{"compound": "CdBeTe2", "space_group": "I-42d", "method": "r2SCAN + SOC", "split-off energy Δso [eV]": 0.88, "valence-band spin-splitting energy [meV]": 2, "spin-splitting coefficient αVB [eV Å]": 0.16, "spin-orbit-induced spin splitting in the conduction band [meV]": 1}
{"compound": "Ti2Ru3Ga", "space_group": "P4/mmm", "method": "r2SCAN meta-GGA", "volume [A^3/atom]": 14}
{"compound": "FrNi2Se3", "space_group": "R-3m", "method": "r2SCAN+rVV10 shifted to the HSE06 gap", "refractive index at 589 nm (E ⊥ c)": 3.95, "index of refraction along c at a wavelength of 589 nm": 2.79}
{"compound": "CsSr2TaO5", "space_group": "Immm", "method": "r2SCAN meta-GGA", "DOS effective mass md* of the conduction band [m_e]": 1.9, "effective density of states at the conduction band edge at room temperature [cm^-3]": 6.4e+19, "energy separation between the two lowest conduction bands [eV]": 0.00, "mh [m_e]": 5.7, "density-of-states mass md* for holes [m_e]": 11, "effective density of states in the valence band at room temperature [cm^-3]": 9.7e+20}
{"compound": "ScZrCo2", "space_group": "P4/mmm", "method": "r2SCAN meta-GGA", "Vzz at the Sc nucleus [×10²¹ V/m²]": 0.40, "electric field gradient asymmetry η at the scandium nucleus": 0.00, "Sc NQCC (absolute value) [MHz]": 2.13, "Sc NQR frequency ν_NQR (highest line) [MHz]": 0.456, "Vzz at the Zr nucleus [×10²¹ V/m²]": -0.76, "electric field gradient asymmetry η at the zirconium nucleus": 0.00}
{"compound": "NdOs2Si2", "space_group": "I4/mmm", "method": "r2SCAN meta-GGA", "Nd 5d projected DOS at the Fermi level (states/eV per Nd atom)": 0.52, "Os 5d projected DOS at the Fermi level (states/eV per Os atom)": 0.63, "Si 3p projected DOS at the Fermi level (states/eV per Si atom)": 0.15}
{"compound": "MgIrNbO6", "space_group": "P4_2nm", "method": "r2SCAN meta-GGA", "net magnetic moment μ [Bohr magnetons per atom]": 0.0}
{"compound": "TlIn2PaCl8", "space_group": "P2/m", "method": "r2SCAN meta-GGA", "r2SCAN gap without SOC [eV]": 0.89}